## clean Mo(110) surface, Cl atom (in Cl3Ti; bonded to Ti, and to 2 Mo of the surface; Cl-Ti 2.48 Å, Cl-surface Mo 2.61 Å) of the adsorbed product of the step TiCl4 → TiCl3* + Cl*, coverage 0.89 per nm²
r2SCAN ΔSCF on r2SCAN+rVV10 geometries results
remark: not checked against measurements; the product may have lower forms
core-level Cl 2p3/2 binding-energy shift (relative to Cl bonded to Ti in gaseous TiCl4, after adding the adsorbate-free surface's work function): -1.74 eV
initial-state part of the Cl 2p3/2 shift (relative to Cl bonded to Ti in gaseous TiCl4, after adding the adsorbate-free surface's work function): 0.87 eV
final-state (screening) part of the Cl 2p3/2 shift (relative to Cl bonded to Ti in gaseous TiCl4, after adding the adsorbate-free surface's work function): -2.61 eV

## Ru(0001) slab with an ordered (2×2) overlayer of O adatoms in threefold hcp positions (¼ monolayer), Cl atom (bonded to Hf, and to Ru of the surface; one of 2 alike) of intact adsorbed HfCp2Cl2, coverage 0.99 per nm²
PBEsol ΔSCF on r2SCAN+rVV10 geometries results
remark: not checked against measurements
core-level Cl 2p3/2 binding-energy shift (relative to Cl bonded to Hf in gaseous HfCp2Cl2, after adding the adsorbate-free surface's work function): -0.52 eV

## clean, distorted cubic TaN(100) surface, Cl atom (in ClH2Si; bonded to Si, and to Ta of the surface) of reacted SiH2Cl2 (split into ClH2Si (on Ta) and Cl (on Ta)), coverage 0.65 per nm²
r2SCAN ΔSCF on r2SCAN+rVV10 geometries results
remark: not checked against measurements; the thin slab distorts; the surface is metastable, as it has a lower form; the slab is probably too thin, so it may be 0.4 eV off; other products may be lower
core-level Cl 2p3/2 binding-energy shift (relative to Cl bonded to Si in gaseous SiH2Cl2, after adding the adsorbate-free surface's work function): -3.08 eV
initial-state part of the Cl 2p3/2 shift (relative to Cl bonded to Si in gaseous SiH2Cl2, after adding the adsorbate-free surface's work function): -0.45 eV
final-state (screening) part of the Cl 2p3/2 shift (relative to Cl bonded to Si in gaseous SiH2Cl2, after adding the adsorbate-free surface's work function): -2.63 eV

## a-Al₂O₃ (7.2 OH/nm²), Cl atom (bonded to Hf; accepting an H bond from O) of intact adsorbed HfCp2Cl2, coverage 0.90 per nm²
HSE06 ΔSCF on r2SCAN+rVV10 geometries results
remark: not checked against measurements; one small patch, and a learned potential made the glass; the surface is metastable, as it has a lower form
core-level Cl 2p3/2 binding-energy shift (relative to Cl bonded to Hf in gaseous HfCp2Cl2): -1.12 eV

## bare Cu(111), Cl atom (in ClH2Si; bonded to Si) of the adsorbed product of the step SiH2Cl2 → SiH2Cl* + Cl*, coverage 1.14 per nm²
RPBE ΔSCF on r2SCAN+rVV10 geometries results
remark: not checked against measurements; the product may have lower forms
core-level Cl 2p3/2 binding-energy shift (relative to Cl bonded to Si in gaseous SiH2Cl2, after adding the adsorbate-free surface's work function): -2.89 eV

## clean surface of InGaZnO₄ in the amorphous phase, Cl atom (bonded to Ti, and to In of the surface) of intact adsorbed TiCl4, coverage 0.86 per nm²
r2SCAN ΔSCF on r2SCAN+rVV10 geometries results
remark: not checked against measurements; one small patch, and a learned potential made the glass
core-level Cl 2p3/2 binding-energy shift (relative to Cl bonded to Ti in gaseous TiCl4): -1.30 eV
initial-state part of the Cl 2p3/2 shift (relative to Cl bonded to Ti in gaseous TiCl4): -0.06 eV
final-state (screening) part of the Cl 2p3/2 shift (relative to Cl bonded to Ti in gaseous TiCl4): -1.24 eV

## OH-terminated α-cristobalite SiO₂(101) bearing 4.9 single Si–OH groups per square nanometer, Cl atom (bonded to Al; one of 5 alike) of intact adsorbed Al2Cl6, coverage 0.61 per nm²
PBEsol ΔSCF on r2SCAN+rVV10 geometries results
remark: not checked against measurements; partly dissociated, with a bond stretched by over 18%; at best metastable, as a reacted form is lower
core-level Cl 2p3/2 binding-energy shift (relative to Cl bonded to Al in gaseous Al2Cl6): -0.95 eV

## Si(100)-(2×1):F with F–Si–Si–F dimers, Cl atom (in Cl3Zr; bonded to Zr; one of 3 alike) of reacted ZrCl4 (split into Cl3FZr (with F from the slab, on F) and Cl (on Si)), coverage 0.85 per nm²
HSE06 ΔSCF on r2SCAN+rVV10 geometries results
remark: not checked against measurements; other products may be lower
core-level Cl 2p3/2 binding-energy shift (relative to Cl bonded to Zr in gaseous ZrCl4): -1.33 eV